First-principles data

MACE-MPA-0 (machine-learned potential) gives tetragonal Ba<sub>4</sub>Si<sub>3</sub>O<sub>10</sub> (I4/mmm) an average volume per atom of 12.6 Å3/atom. r²SCAN predicts that cubic ZnPd<sub>3</sub>Cu<sub>4</sub> (Im-3m) has a density of states within about 0.4 eV of the Fermi energy of 0.322 states/eV per atom and an ω<sub>max</sub>(Γ) of the simulation cell of 249.6 cm⁻¹. r²SCAN predicts that CdTe (ε<sub>biax</sub> = +2% in the (110) plane) has a wavenumber of the lowest-lying optical phonon at the Brillouin zone centre (negative if imaginary) of 128.2 cm⁻¹, an average lattice thermal conductivity at 300 K of 5.875 W m-1 K-1 and an average lattice thermal conductivity of the isotopically pure crystal at 300 K of 5.978 W m-1 K-1. Measurements on unstrained CdTe (F-43m) find a thermal conductivity of 6.3 W/(m K). r²SCAN gives orthorhombic La<sub>3</sub>Y<sub>3</sub>Hg<sub>3</sub>Mg<sub>2</sub>Al (Imm2) a density of states within about 0.4 eV of the Fermi energy of 0.824 states/eV per atom. SG4 predicts that orthorhombic CdPbSe<sub>2</sub> (Pmc2<sub>1</sub>) has an average volume per atom of 31.5 Å3/atom. PBEsol gives Sc2NS (R3m) (remark: without LO-TO splitting) a maximum zone-center phonon frequency (no LO-TO splitting) of 466 cm⁻¹. HISS predicts that hexagonal KBrCl<sub>2</sub> (P6<sub>3</sub>/mmc) has a computed band gap E<sub>g</sub> of 4.34 eV. WC gives monoclinic Ag<sub>3</sub>NbS<sub>2</sub>TeSe (Cm) (ε<sub>biax</sub> = -1% in the (001) plane) a computed direct band gap of 1.667 eV. r²SCAN gives monoclinic Rb<sub>2</sub>MgZn<sub>2</sub>Se<sub>4</sub> (C2/m) (remark: doubtful) a hole effective mass m<sub>h</sub>* harmonically averaged over directions of 1.226 m_0. HSE06 gives orthorhombic CoPt (Pmma) (remark: doubtful: the run may have ended in a false, metastable or unconverged electronic or spin state; without LO-TO splitting) a maximum zone-center phonon frequency (no LO-TO splitting) of 216 cm⁻¹. LDA predicts that rhombohedral SnSb<sub>2</sub>S<sub>2</sub>Te<sub>2</sub> (R3m) (+0.8% strain applied along the [1-100] axis) has an average volume per atom of 26.6 Å3/atom. PBEsol predicts that monoclinic NbTiGe<sub>2</sub> (P2/m) (in the HfTiGe<sub>2</sub> lattice) has a computed band gap E<sub>g</sub> of 0.00 eV.